First-principles data

| Formula | Symmetry | System | experiment | Theory | Remark | Result |
|---|---|---|---|---|---|---|
| Pd2Cu2Sn | No. 12 | Zn at the Pd position, 1/12 substitution | - | DFT-PBEsol | - | ΔE_sub 0.5 eV |
| ScPd2Ni | P4/mmm | neutral Sc vacancy, 32-atom cell | - | DFT-PBEsol | - | DOS within ~0.4 eV of EF 0.972 states/eV per atom; spin polarization near the Fermi level -28.93 %; net spin magnetization integrated over the cell 4.335 μ_B; maximum local spin moment 0.497 μ_B |
| K3NaAg2SbBi | No. 6 | - | - | hybrid DFT (HSE06) | - | theoretical band gap 1.3 eV |
| Ti12SnPb3 | No. 44 | - | - | SOGGA11 | doubtful: it includes the strain energy of another functional's geometry | E_form -0.2 eV/atom |
| Ba2Cu6P3 | No. 189 | (10-10)-oriented surface, slab thickness = 6.7 Å | - | DFT-PBEsol | - | γ_surf 0.6 J/m2 |
| CoCrP2 | P21/m | (010) surface, 6.1 Å film | - | DFT-PBEsol | - | average nearest-neighbor distance ⟨dNN⟩ 2.182 angstrom; z_max − z_min of the slab's atomic positions 4.764 angstrom; shortest interatomic contact 2.085 angstrom |
| Cs2PbSbH | P21/m | - | - | DFT (r2SCAN) | - | E_form -0.4 eV/atom |
| BeHgS2 | Pmn21 | (010) surface, 7.6 Å film | - | TM | - | VBM depth below vacuum 5.4 eV |
| La5Pt2Sn | No. 69 | neutral Sn antisite on the Pt site (site 2 of 2), 32-site supercell | - | DFT (r2SCAN) | - | DOS within ~0.4 eV of EF 0.990 states/eV per atom |
| Pb3CdSn2Se6 | P1 | Bi substituting for Pb (site 1 of 3), 1 in 6 | - | MACE-MPA-0 (machine-learned potential) | - | ΔE_sub 0.5 eV |
| ZnSiAs2 | No. 40 | - | ZnSiAs2 (I-42d): formation enthalpy -92.9 kJ/mol | SevenNet-l3i5 (machine-learned potential) | - | E_form -0.2 eV/atom |
| CoNi2Zn | R-3m | (10-10) surface, 4.3 Å film | - | hybrid DFT (HSE06) | - | net spin moment 0.9 μB per atom |
| YWN3 | C2/m | (010) surface, 5.3 Å film | - | hybrid DFT (HSE06) | - | theoretical lowest direct band-gap energy E_dir 1.464 eV |
| Sc3RhAl3Si2 | P-62m | Sn substituting for Al, 1 in 9 | - | DFT-PBEsol | - | DOS within ~0.4 eV of EF 0.388 states/eV per atom |
| BaPdNiZn | No. 160 | - | - | hybrid DFT (HSE06) | - | DOS within ~0.4 eV of EF 0.363 states/eV per atom |
| MgAg2SiSSe3 | No. 8 | (010)-oriented surface, slab thickness = 4.1 Å | - | hybrid DFT (HSE06) | - | theoretical band gap 3.0 eV |
| Sr2CuP2O8 | No. 12 | - | - | PBEsol+DMFT | not the ground state | maximum dynamically screened moment of a d shell in the paramagnetic state 0.857 μ_B; largest equal-time local magnetic moment of any d shell 0.937 μ_B |
| In2Al3P2Sb3 | Cm | - | - | DFT (r2SCAN) | - | theoretical gap between the highest occupied and lowest unoccupied levels 0.190 eV |
| Mg4Zn3 | No. 148 | Li at the Mg position (next to 8 Mg and 6 Zn), 1/16 substitution | - | DFT (LDA) | - | DOS within ~0.4 eV of EF 0.293 states/eV per atom |
| Al3Sb2As | No. 63 | - | - | OFR2 | - | mean atomic volume 21 Å³ per atom |
| Mn2Fe4Ni | No. 166 | - | - | MACE-MPA-0 (machine-learned potential) | - | C44 65.22 GPa; isotropic Poisson ratio (VRH) 0.211; longitudinal wave speed cL in a polycrystal 4.878 km/s; polycrystalline transverse sound velocity 2.951 km/s; Debye characteristic temperature from elastic data 439.0 K |
| HfZrRuRh | No. 216 | (110)-oriented surface, slab thickness = 6.9 Å | - | DFT (r2SCAN) | - | theoretical band gap 0.0 eV |
| Ir4Al | - | (100) film, about 9 Å thick ({310} on the underlying cubic axes) | - | DFT (r2SCAN) | - | DOS within ~0.2 eV of EF 0.813 states/eV per atom |
| YCuSe2 | No. 156 | (11-20)-oriented surface, slab thickness = 6.1 Å | - | hybrid DFT (HSE06) | - | theoretical band gap 2.1 eV |
| Au2Zn2Al | No. 36 | - | - | PET-OMat-S (machine-learned potential) | - | modulus of rigidity (Hill average) 27.14 GPa; Hill-averaged Young's modulus 73.07 GPa; isotropic Poisson ratio (VRH) 0.346; longitudinal wave speed cL in a polycrystal 3.257 km/s; polycrystalline transverse sound velocity 1.581 km/s; Debye characteristic temperature from elastic data 206.2 K |
| La3InO3 | C2/m | neutral La vacancy (site 1 of 3), 28-atom cell | - | hybrid DFT (HSE06) | doubtful | DOS within ~0.4 eV of EF 0.268 states/eV per atom |
| Zr6Ni2Si5Ge | No. 1 | closely spaced impurity pair | - | DFT-PBEsol | - | DOS within ~0.4 eV of EF 0.492 states/eV per atom |
| Si3Ge2Sn | No. 8 | Mg at the Sn position (next to 4 Ge), 1/6 substitution | - | DFT (r2SCAN) | doubtful | ΔE_sub 0.8 eV |
| SrCa5Zn6 | No. 65 | - | - | r²SCAN+SOC | - | DOS within ~0.4 eV of EF 0.630 states/eV per atom |
| Hf3TiS2Se6 | No. 5 | freestanding sheet, 1 ML | - | HSEsol | - | theoretical band gap 0.9 eV |
| Nb5Cu4Si4 | No. 87 | - | - | BEEF-vdW | - | DOS within ~0.4 eV of EF 0.342 states/eV per atom |
| PtCoGe | - | (010)-oriented slab, slab thickness of about 9 Å, surface indexed in the ordered cell | - | DFT (r2SCAN) | - | DOS within ~0.2 eV of EF 0.790 states/eV per atom |